Computed values

1. [In(H2O)6]^3+ + C4H5NO4^2- = [In(C4H5NO4)(H2O)4]^+ + 2 H2O (aqueous), ligand, in any protonation state: iminodiacetate: ωB97M-V/SMD//B3LYP-D4 with 12 explicit outer waters plus a DLPNO-CCSD(T) correction found without them (remark: the same calculation in ωB97M-V/SMD missed its lab check; the method's mean absolute error on like measurements is 2.3 log units; a structure keeps a stray imaginary mode) log10 of the binding constant at 25 °C 19.5
2. the aqueous equilibrium [Pb(H2O)6]²⁺ + H2PO4⁻ ⇌ [Pb(H2PO4)(H2O)4]⁺ + 2 H2O, ligand, in any protonation state: phosphate: PBE0-D3(BJ)/SMD//B3LYP-D4 with 12 explicit outer waters (remark: the same calculation in ωB97M-V/SMD missed its lab check; the method's mean absolute error on like measurements is 2.2 log units) log10 of the binding constant at 25 °C 2.3
3. the aqueous equilibrium [Ga(H2O)6]³⁺ + C2H6O7P2²⁻ ⇌ [Ga(C2H6O7P2)(H2O)4]⁺ + 2 H2O, ligand, in any protonation state: 1-hydroxyethane-1,1-diphosphonate: LC-ωPBE-D3(BJ)/SMD//B3LYP-D4 with no outer waters (remark: the same calculation in ωB97M-V/SMD missed its lab check; the method's mean absolute error on like measurements is 8.8 log units) log10 of the binding constant at 25 °C 25.8
4. the aqueous equilibrium [Ru(H2O)6]³⁺ + SO4²⁻ ⇌ [Ru(SO4)(H2O)5]⁺ + H2O, ligand, in any protonation state: sulfate: ωB97M-V/SMD//B3LYP-D4 with 12 explicit outer waters (remark: this method missed its lab check; the method's mean absolute error on like measurements is 1.8 log units; a structure keeps a stray imaginary mode) log10 of the binding constant at 25 °C 4.1, standard Gibbs energy of reaction at 25 °C -23.5 kJ/mol
5. aqueous equilibrium [Ce(H2O)9]⁴⁺ + H3SiO4⁻ ⇌ [Ce(H3SiO4)(H2O)7]³⁺ + 2 H2O, ligand, in any protonation state: silicate: ωB97M-V/SMD//B3LYP-D4 with 12 explicit outer waters (remark: this method missed its lab check; the method's mean absolute error on like measurements is 1.8 log units) log10 of the binding constant at 25 °C 7.9, standard Gibbs energy of reaction at 25 °C -45.1 kJ/mol
6. aqueous-phase complex formation equilibrium [Ru(H2O)6]³⁺ + C2H3O2⁻ ⇄ [Ru(C2H3O2)(H2O)5]²⁺ + H2O, ligand, in any protonation state: acetate: ωB97M-V/SMD//B3LYP-D4 with no outer waters (remark: this method missed its lab check; the method's mean absolute error on like measurements is 8.1 log units) log10 of the binding constant at 25 °C 16.5, standard Gibbs energy of reaction at 25 °C -94.1 kJ/mol
7. the aqueous equilibrium [Co(H2O)6]²⁺ + H2P2O7²⁻ ⇌ [Co(H2P2O7)(H2O)4] + 2 H2O, ligand, in any protonation state: pyrophosphate: PBE0-D3(BJ)/SMD//B3LYP-D4 with 12 explicit outer waters (remark: the same calculation in ωB97M-V/SMD missed its lab check; the method's mean absolute error on like measurements is 2.2 log units) log10 of the binding constant at 25 °C 3.3
8. Cl⁻ binding to [CoCl2(H2O)4]⁺ in water (giving [CoCl3(H2O)3] + H2O): DLPNO-CCSD(T)/CBS//B3LYP-D4 plus ωB97M-V/SMD solvation with no outer waters (remark: the same calculation in ωB97M-V/SMD missed its lab check; the method's mean absolute error on like measurements is 9.5 log units; a closed shell was kept, though an open one is lower; a large T1 diagnostic) log10 of the binding constant at 25 °C 11.7
9. substitution of NH3 for H2O in aqueous [Cu(NH3)4(H2O)]²⁺ to form [Cu(NH3)5]²⁺: PBE0-D3(BJ)/SMD//B3LYP-D4 with 12 explicit outer waters (remark: the same calculation in ωB97M-V/SMD missed its lab check; the method's mean absolute error on like measurements is 2.2 log units) log10 of the binding constant at 25 °C 1.7
10. ligand-exchange equilibrium [Cd(H2O)7]²⁺ + C3H4N2 ⇌ [Cd(C3H4N2)(H2O)5]²⁺ + 2 H2O in water, ligand, in any protonation state: imidazole: LC-ωPBE-D3(BJ)/SMD//B3LYP-D4 with no outer waters (remark: the same calculation in ωB97M-V/SMD missed its lab check; the method's mean absolute error on like measurements is 8.8 log units) log10 of the binding constant at 25 °C 7.0
11. the aqueous equilibrium [Co(H2O)6]²⁺ + C2H4N4 ⇌ [Co(C2H4N4)(H2O)5]²⁺ + H2O, ligand, in any protonation state: 3-amino-1,2,4-triazole: LC-ωPBE-D3(BJ)/SMD//B3LYP-D4 with no outer waters (remark: the same calculation in ωB97M-V/SMD missed its lab check; the method's mean absolute error on like measurements is 8.8 log units) log10 of the binding constant at 25 °C 4.1
12. aqueous-phase complex formation equilibrium [In(H2O)6]³⁺ + H2PO4⁻ ⇄ [In(H2PO4)(H2O)5]²⁺ + H2O, ligand, in any protonation state: phosphate: DLPNO-CCSD(T)/CBS//B3LYP-D4 plus ωB97M-V/SMD solvation with no outer waters (remark: the same calculation in ωB97M-V/SMD missed its lab check; the method's mean absolute error on like measurements is 9.5 log units) log10 of the binding constant at 25 °C 10.0